With r2SCAN, we obtain for InBa3Ge (#69) a ⟨V_Bader⟩(Ba) of 33.2 Å3, a ⟨V_Bader⟩(In) of 52.6 Å3 and a ⟨V_Bader⟩(Ge) of 44.5 Å3. Calculations on C9H4CoN2O4 (#14) with r2SCAN+rVV10 yield a nearest-neighbour N–H distance of 1.03 Å, a nearest-neighbour C–H distance of 1.08 Å, a nearest-neighbour C–O distance of 1.23 Å, a nearest-neighbour C–N distance of 1.33 Å, a shortest C–C distance of 1.39 Å and a nearest-neighbour Co–O distance of 1.96 Å. With r2SCAN, we obtain for Co2Hf3Sc2 (#12) a formation enthalpy of -0.2 eV per atom. With r2SCAN+rVV10, we obtain for La5Si2Bi2 (#64) a total spin magnetic moment with spin-orbit coupling of 2.34 μB per formula unit. Calculations on MoTa4Se10 (#160) with r2SCAN+rVV10 yield a formation enthalpy of -0.9 eV per atom. With r2SCAN, we obtain for Sc2PdIn (P4/mmm) an average Bader charge of Sc of 1.50 e, an average Bader charge of Pd of -1.76 e and an average Bader charge of In of -1.23 e. With r2SCAN, we obtain for BaZn2Ga6 (P4/mmm) a C11 of 72.8 GPa, a C12 of 52.3 GPa, a C13 of 34.8 GPa, a C33 of 112 GPa, a C44 of 41.7 GPa and a C66 of 10.3 GPa. Calculations on Ir3YSi2 (#74) with r2SCAN yield a ⟨V_Bader⟩(Y) of 14.6 Å3, a ⟨V_Bader⟩(Ir) of 20.8 Å3 and a ⟨V_Bader⟩(Si) of 9.4 Å3. Calculations on CuCoPdO4 (Imma) with r2SCAN+U shifted to the HSE06 gap yield a computed E_onset − Eg of 0.41 eV, an optical absorption edge at 10 μm⁻¹ (direct transitions only) of 1.60 eV, a direct optical absorption coefficient α at λ = 589 nm of 52 per μm and a limiting efficiency of a 0.5-micrometre-thick solar cell based on the direct absorption spectrum of 20.9 %. With r2SCAN+rVV10, we obtain for InTl3Cl6 (#84) a cell volume per atom of 27 Å3/atom. Calculations on MnTh3N6 (Cmc21) with r2SCAN yield a magnetic moment at the Mn site of 0.90 μB. Calculations on Al4Zn2Sr3 (#12) with r2SCAN yield a formation enthalpy of -0.2 eV per atom. With r2SCAN, we obtain for Ti3Ni4Ga (P4/mmm) a formation enthalpy of -0.4 eV per atom. Calculations on 2H-BaMnO3 (P63/mmc) with HSE06 yield a computed band gap of 3.9 eV. Calculations on SrBaK2Br6 (#14) with r2SCAN+rVV10 yield a ⟨V_Bader⟩(K) of 23.0 Å3, a ⟨V_Bader⟩(Ba) of 28.1 Å3, a ⟨V_Bader⟩(Sr) of 19.3 Å3 and a ⟨V_Bader⟩(Br) of 46.6 Å3. Calculations on Al4PtNi15 (#123) with r2SCAN yield a magnetic moment per atom of 0.3 μ_B/atom.